Computed values

an O vacancy near the interface of orthorhombic Hf0.5Zr0.5O2(100) on amorphous SiO2, 0.7 Å into the orthorhombic Hf0.5Zr0.5O2 from interface 1 | HISS (remark: one site in one model; the defect moves or rebonds away from this site; the same calculation in HSE06 missed its lab check) | defect charge transition energy (+2/0) above the valence band edge of orthorhombic Hf$_{0.5}$Zr$_{0.5}$O$_{2}$: 5.60 eV
O_i near the o-Hf$_{0.5}$Zr$_{0.5}$O$_{2}$(100)/a-Al$_{2}$O$_{3}$ interface, 0.6 Å into the orthorhombic Hf0.5Zr0.5O2 from interface 1, bonded to 1 Al + 1 Hf + 1 O + 1 Zr at charge +2, bonded to 1 Al + 1 Hf + 1 Zr at charge -2 | r²SCAN (remark: one site in one model; a metastable level in HSE06; the defect moves or rebonds away from this site; the same calculation in HSE06 missed its lab check) | defect charge transition energy (+2/+1) above the valence band edge of orthorhombic Hf$_{0.5}$Zr$_{0.5}$O$_{2}$: 0.58 eV | defect charge transition energy (0/-1) above the valence band edge of orthorhombic Hf$_{0.5}$Zr$_{0.5}$O$_{2}$: 1.75 eV | defect charge transition energy (-1/-2) above the valence band edge of orthorhombic Hf$_{0.5}$Zr$_{0.5}$O$_{2}$: 1.43 eV